BeAg2TiS4 in I-42m was studied in r²SCAN, where its total (electronic + ionic) dielectric constant equals 11.1. monoclinic BaSnPbO$_{3}$ in Cc was studied in PBEsol, where its total (electronic + ionic) dielectric constant equals 14.0. orthorhombic K$_{2}$MgH$_{3}$F in Immm (+2% biaxial strain in the (001) plane) was studied in r²SCAN, where its total (electronic + ionic) dielectric constant equals 7.4. Within r²SCAN, Y3TaO7 in C2221 is found to have a total (electronic + ionic) dielectric constant of 22.7. monoclinic La$_{3}$YAl$_{4}$S$_{12}$ in Pm was studied in r²SCAN, where its total (electronic + ionic) dielectric constant equals 22.8. AgCNS in R3m was studied in PBEsol, where its total (electronic + ionic) dielectric constant equals 5.7. Within r²SCAN, monoclinic Mg$_{3}$Te$_{2}$S in Cc (at 1.5 GPa) is found to have a total (electronic + ionic) dielectric constant of 7.1. hexagonal CsBr (cesium bromide) in P6$_{3}$/mmc was studied in r²SCAN, where its total (electronic + ionic) dielectric constant equals 5.3. In the lab, CsBr (Pm-3m) shows a static permittivity of 6.67.